Calculated properties

1. O diffusion along the Σ5 (210)[001] symmetric tilt grain boundary in bcc Mo: r2SCAN (remark: this method missed its lab check) substitutional O energy relative to the most stable O site there 0.43 eV, energy of interstitial O above the most favourable O configuration there 0.00 eV
2. O diffusion along the Σ11 (113)[1-10] symmetric tilt grain boundary in fcc Rh: r2SCAN (remark: this method missed its lab check) substitutional O energy relative to the most stable O site there 0.51 eV, energy of interstitial O above the most favourable O configuration there 0.00 eV
3. O diffusion in bulk hcp Ru: PBEsol (remark: the same calculation in r2SCAN missed its lab check) substitutional O energy relative to the most stable O site there 0.32 eV, energy of interstitial O above the most favourable O configuration there 0.00 eV